DFT results

Calculations on the elementary step CH2C(O)CHC(CH2)O* → CH2C(O)CHC(CH)O* + H* on CO-covered Ru(0001) with 3.9 preadsorbed CO per nm² (1.02 nm² cell) with rev-vdW-DF2 (remark: not checked against measurements) yield a reaction energy with each species adsorbed separately of 0.49 eV.